Calculated properties

compound	symmetry	system	theory	onset temperature of the first change in average crystal symmetry in MD heating runs using a universal machine-learning potential [K]
CsPt8Si8 (cesium platinum silicide)	P4/m, #83	temperature: 1600	PET-MAD, by heating in classical dynamics	250